r²SCAN+rVV10 run on undercoordinated O with one Al neighbor near the interface of amorphous Al2O3 on monolayer WSe2, 1.1 Å into the amorphous Al2O3 from interface 2, total charge 0, reaction: O-H → bare O + H on a nearby anion (remark: one path at one site in one model; not checked against measurements) finished: energy of the initial state relative to the neutral passivated site alone = 0.18 eV, energy of the transition state relative to the neutral passivated site alone = 1.11 eV, energy of the final state relative to the neutral passivated site alone = 0.98 eV